DFT results

We ran r2SCAN on Na at the Σ5 (310)[001] symmetric tilt grain boundary in fcc Cu (substituting on the most open Cu site, one solute atom per 0.81 nm²) (remark: this method missed its lab check) and found that its ΔE_seg (bulk Cu substitutional reference, negative = exothermic segregation) is -1.32 eV.